Computed values

| Formula | Case | Functional | Remark | Result |
|---|---|---|---|---|
| a-HfO₂ (6.7 OH/nm²) | (cyclopentadienyl)indium adsorbed on a full inhibitor layer of (dimethylamino)trimethylsilane (bound by SiMe3(NMe2) + H* → SiC3H9* + C2H7N; 2.5 per nm²), less one molecule per cell,, 1.19 nm² cell | r2SCAN+rVV10 | one patch of a glass that a learned potential made | shortest distance from the molecule's In to the surface's Hf 4.07 Å; height of the precursor's In above the undisturbed layer's top heavy atom -2.8 Å; net Bader charge of the adsorbed molecule 0.04 e |
| a-SiO₂ (4.1 OH/nm²) | reaction O-[C3H9Si]* + SiH2I2 → O-SiH2I* + [C3H9Si]I at a full inhibitor layer of (dimethylamino)trimethylsilane (bound by SiMe3(NMe2) + H* → SiC3H9* + C2H7N; 2.8 per nm²), less one molecule per cell,, 1.45 nm² cell, gas at 10 Pa | transition-state theory on rev-vdW-DF2//r2SCAN+rVV10 | not checked against measurements; one patch of a glass that a learned potential made; the slab has a lower form; with estimated vibrations | log10 of the net rate per site in s⁻¹, ignoring competing reactions (250 °C) -19.1; log10 of the net rate per site in s⁻¹, ignoring competing reactions (400 °C) -15.0; log10 of the net rate per site in s⁻¹, ignoring competing reactions (550 °C) -12.5 |
| bare Cu(111) slab | reaction [C4H9S]* + Ru(acac)2(CO)2 → acac* + [C4H9S]Ru(acac)(CO)2 (Ru(acac)2(CO)2 = bis(acetylacetonato)dicarbonylruthenium) at a full inhibitor layer of butanethiol (bound by BuSH → C4H9S* + ½ H2; 6.1 per nm²), 1.48 nm² cell, gas at 10 Pa | transition-state theory on rev-vdW-DF2//r2SCAN+rVV10 | not checked against measurements; a structure isn't fully relaxed; a surface atom is drawn up, over an unknown barrier; an inhibitor lifts off the surface, over an unknown barrier; from a constrained structure, not a true saddle; the final products' energy is unknown; with estimated vibrations | log10 of the net rate per site in s⁻¹, ignoring competing reactions (150 °C) -46.2; log10 of the net rate per site in s⁻¹, ignoring competing reactions (250 °C) -37.8; log10 of the net rate per site in s⁻¹, ignoring competing reactions (350 °C) -32.0 |
| bare W(110) | SiH3(NSi2H6) adsorbed on a full inhibitor layer of butanethiol (bound by BuSH → C4H9S* + ½ H2; 6.1 per nm²), less one molecule per cell,, 1.48 nm² cell | optB88-vdW//r2SCAN+rVV10 | not checked against measurements; the reference layer relaxed to a lower form | molecular adsorption energy (negative if bound) -0.58 eV |
| bare Ru(0001) slab | tris(dimethylamino)silane adsorbed on a full inhibitor layer of butanethiol (bound by BuSH → C4H9S* + ½ H2; 5.7 per nm²), 1.57 nm² cell | rev-vdW-DF2//r2SCAN+rVV10 | not checked against measurements | molecular adsorption energy (negative if bound) -0.46 eV |
| clean TiN(100) | Mo(CO)6 adsorbed on a full inhibitor layer of aniline (bound by aniline → C6H6N* + ½ H2; 4.5 per nm²), less one molecule per cell,, 1.78 nm² cell | transition-state theory on optB88-vdW//r2SCAN+rVV10 | not checked against measurements; its electronic state is in doubt; with estimated vibrations | Arrhenius activation energy of molecular desorption (250 °C) 0.63 eV; log10 of the rate constant of molecular desorption in s⁻¹ (150 °C) 8.8; log10 of the rate constant of molecular desorption in s⁻¹ (250 °C) 10.3; log10 of the rate constant of molecular desorption in s⁻¹ (350 °C) 11.3 |